Compound  Space group  Method  Result
gamma-LiAlSiO<sub>4</sub>  -  r²SCAN  Li phonon band center 384 1/cm; Al phonon band center 490 1/cm; Si phonon band center 597 1/cm; O phonon band center 520 1/cm
Cs2 O2 Pb1  P-1, triclinic  r2SCAN+rVV10  Cs phonon band center 66 1/cm; Pb phonon band center 90 1/cm; O phonon band center 301 1/cm
Ag3 P7 Sn1  P2<sub>1</sub>/m, monoclinic  r²SCAN  Ag phonon band center 94 1/cm; Sn phonon band center 122 1/cm; P phonon band center 308 1/cm
Ca4 Co1 O6  R-3c, rhombohedral  r2SCAN+U  Ca phonon band center 229 1/cm; Co phonon band center 338 1/cm; O phonon band center 395 1/cm
Cu1 F12 V2  P-1, triclinic  r2SCAN+rVV10  Cu phonon band center 210 1/cm; V phonon band center 390 1/cm; F phonon band center 326 1/cm
As1 Cs2 Rb1  P6<sub>3</sub>/mmc, hexagonal  r2SCAN+rVV10  first moment of the normalized phonon density of states 61 1/cm; Debye temperature from the mean phonon frequency 117 K; largest phonon band gap 0 1/cm; vibrational zero-point energy 11.3 meV per atom; constant-volume specific heat capacity at 298 K 0.232 J g⁻¹ K⁻¹
F4 Mg1 V1  Cmmm, orthorhombic  r2SCAN+U  Mg phonon band center 342 1/cm; V phonon band center 266 1/cm; F phonon band center 307 1/cm
orthorhombic copper cadmium germanium selenide  -  r²SCAN  Cu phonon band center 117 1/cm; Cd phonon band center 95 1/cm; Ge phonon band center 192 1/cm; Se phonon band center 155 1/cm